* α-cristobalite SiO2(101) with 4.9 single silanols per nm², N atom (in F4H2NW; bonded to 2 H and W) of the adsorbed product of the step O-WF5* + NH3 → O-WF4(NH2)* + HF (earlier: WF6 binds at O-H and loses F as HF), coverage 0.61 per nm²: r2SCAN+rVV10 (remark: the product may have lower forms) distance from N to its nearest bonded H neighbour 1.01 Å, N-H bond length (max) 1.02 Å, internuclear distance of the nitrogen-tungsten bond 1.92 Å, height above the topmost non-hydrogen atom of the adsorbate-free surface 1.7 Å